DFT results

compound & space group & functional & remark & net magnetic moment [μB per atom] & observed \\
\hline
monoclinic Zr$_2$Te$_5$ & P2$_1$/m, No. 11 & r²SCAN+rVV10 & - & 0.00 & - \\
orthorhombic Mn$_4$CoSiB$_2$ & Amm2, No. 38 & DFT (r2SCAN) & - & 1.55 & - \\
orthorhombic Cs$_2$CoBr$_4$ & Pnma, No. 62 & r²SCAN+rVV10 & - & 0.00 & - \\
trigonal Ti$_{11}$CrGa$_6$ & P$\bar{3}$1m, No. 162 & DFT (r2SCAN) & the magnetic order is undecided & 0.14 & - \\
cubic Cs$_2$Hg$_3$Sn$_2$ & I2$_1$3, No. 199 & DFT (r2SCAN) & - & 0.00 & - \\
rhombohedral Mn$_3$TeO$_6$ (trimanganese tellurate) & R3, No. 146 & r²SCAN+U & the magnetic order is undecided & 0.50 & - \\
monoclinic BiRuO$_4$ & P2$_1$/c, No. 14 & DFT (r2SCAN) & - & 0.00 & - \\
triclinic CsRb$_4$GeO$_3$(NH)(NH$_2$) & P$\bar{1}$, No. 2 & B3LYP & - & 0.00 & - \\
trigonal BaMgVF$_6$ & P312, No. 149 & r²SCAN+U & the magnetic order is undecided & 0.33 & - \\
triclinic Ta$_2$VN$_5$ & P$\bar{1}$, No. 2 & DFT (r2SCAN) & - & 0.00 & - \\
monoclinic Na$_2$HgZrO$_4$ & P2/c, No. 13 & hybrid DFT (HSE06) & - & 0.00 & - \\
pyroxene SrMnGe$_2$O$_6$ & - & r²SCAN+U & - & 0.00 & - \\
orthorhombic Ag$_2$InSbO$_6$ & Imma, No. 74 & r²SCAN+rVV10 & - & 0.00 & - \\
rhombohedral MnFe$_2$O$_4$ (manganous ferrite) & R$\bar{3}$, No. 148 & DFT (r2SCAN) & - & 0.00 & MnFe2O4 (spinel, Fd-3m): saturation moment per atom 0.657 μB (approximate) \\
tetragonal YNbPd$_2$Se$_5$ & P4/mmm, No. 123 & r²SCAN+rVV10 & - & 0.00 & - \\
tetragonal ZnBe$_2$Se$_3$ & P4$_2$/mmc, No. 131 & r²SCAN+rVV10 & - & 0.00 & - \\